Task: estimate the HSE06 result for AuIrS2 (space group R-3m) (uniaxial [0001] strain of +2%).
Answer: calculated smallest direct gap 2.465 eV, energy relative to the unstrained cell 6.128 meV/atom and uniaxial stress, positive in tension 5.097 GPa